Simulation summary

Q: What does TPSS give for GeBiSbSe$_{4}$ (R3m, No. 160) (remark: doubtful: it includes the strain energy of another functional's geometry)?
A: The ΔH$_{f}$ is -0.07 eV atom⁻¹.